Ba2CuSn3 (Fmmm), (110) surface / r²SCAN+rVV10 / surface energy per unit area 0.77 J m-2
Hg4In5Te (C2/m), (113) surface / r²SCAN+rVV10 / surface energy per unit area 0.46 J m-2